Formula, Space group, System, Theory, Remark, Surface energy [J/m²], experiment
InGaNSb(11-20) surface, "P3m1, trigonal", 7.7 Å thick layer, GGA-PBEsol, -, 0.21, -
Fe2Co(010) surface, "Fmmm, orthorhombic", 4.0 Å thick layer, GGA-PBEsol, -, 2.69, -
Fe2CoNi(110) surface, "P4/mmm, tetragonal", 8.1 Å thick layer, GGA-PBEsol, "doubtful: the cells may differ in a second way, such as a distortion that only some of them made, so their differences needn't come from the stated change", 2.22, -
cubic Mg2Sn(110) surface, -, 11.9 Å thick layer, DFT-LDA, doubtful: it includes the strain energy of another functional's geometry, 0.73, -
ScGe(001) surface, "Cmcm, orthorhombic", 11.2 Å thick layer, GGA-PBEsol, -, 1.39, -
GaAl4As5(100) surface, "I-4, tetragonal", 18.0 Å thick layer, PBE+D3, doubtful: it includes the strain energy of another functional's geometry, 1.38, -
GaVC2(10-10) surface, "P63mc, hexagonal", 11.4 Å thick layer, GGA-PBE, -, 1.62, -
TiTaRu4Al2, R-3m, "(11-20) surface, 6.4 Å film", GGA-PBEsol, -, 2.78, -
W, Im-3m, "(110) surface, 6.7 Å film", PW91, doubtful: it includes the strain energy of another functional's geometry, 3.26, W (Im-3m): mean surface energy = 2.765 J/m²
VNbO4(110) surface, "I41md, tetragonal", 7.0 Å thick layer, r²SCAN, -, 1.15, -
rocksalt CrN(110) surface, -, 4.3 Å thick layer, CHGNet 0.3.0 (machine-learned potential), not the ground state, 0.95, -
Cu3Sn(0001) surface, "P63/mmc, hexagonal", 6.4 Å thick layer, MACE-MPA-0 (machine-learned potential), -, 0.82, -
Ta2O5, Cmmm, "(010) surface, 13.0 Å film", GGA-PBEsol, -, 0.74, -
PbCdS2(10-10) surface, "R-3m, rhombohedral", 4.6 Å thick layer, SCAN, doubtful: it includes the strain energy of another functional's geometry, 0.39, -
TiCoSi, Pnma, "(100) surface, 6.1 Å film", GGA-PBE, -, 2.59, -
Ru, Fm-3m, "(111) surface, 4.4 Å film", DFT-LDA, doubtful: it includes the strain energy of another functional's geometry, 2.73, -
B1 AlN(001) surface, -, 10.1 Å thick layer, revPBE, doubtful: it includes the strain energy of another functional's geometry, 1.08, -
In2GaSb3, Imm2, "(010) surface, 20.3 Å film", GGA-PBE, doubtful: it includes the strain energy of another functional's geometry, 0.37, -
α-cristobalite SiO2(001) surface, -, 6.9 Å thick layer, DFT-LDA, -, 2.29, SiO2 (phase not stated): mean surface energy = 0.3 J/m²
LuOs2Si2(100) surface, "I4/mmm, tetragonal", 6.2 Å thick layer, r²SCAN, doubtful: it includes the strain energy of another functional's geometry, 2.58, -
MgAgAs-type TiPtGe(110) surface, -, 6.4 Å thick layer, GGA-PBE, -, 1.90, -
Ag2In(11-20) surface, "R-3m, rhombohedral", 7.8 Å thick layer, GGA-PBE, -, 0.48, -
PdTeSe(11-20) surface, "P3m1, trigonal", 7.9 Å thick layer, r²SCAN+rVV10, doubtful: it includes the strain energy of another functional's geometry, 0.88, -
LiFe2ZnAs2, Pmma, "(110) surface, 3.8 Å film", GGA-PBE, doubtful: it includes the strain energy of another functional's geometry, 1.10, -